Computed values

According to SCAN, the point defect Ga_Ge (next to 1 Ge and 3 Sn) in trigonal ordered Ge₀.₇₅Sn₀.₂₅ (space group P3m1) (1 of 27 replaced) has a density of states within about 0.4 eV of the Fermi level of 0.122 states/eV per atom.
At the LAK level, the point defect Ta_Hf (site 1 of 2) in monoclinic Hf₃W₃C₅ (hafnium tungsten carbide) (space group Cm) (doped with 16.7% tantalum) shows a density of states within about 0.4 eV of the Fermi level of 0.339 states/eV per atom.
At the DFT (r2SCAN) level, cubic B₄PN₃ (space group Pm-3m) (remark: doubtful) shows a density of states within about 0.4 eV of the Fermi level of 0.261 states/eV per atom.
According to DFT (r2SCAN), the point defect P_Se in a sheet of NbSSe (doped with 8.33% phosphorus) (remark: doubtful: the cells may differ in a second way, such as a distortion that only some of them made, so their differences needn't come from the stated change) has a density of states within about 0.4 eV of the Fermi level of 0.618 states/eV per atom.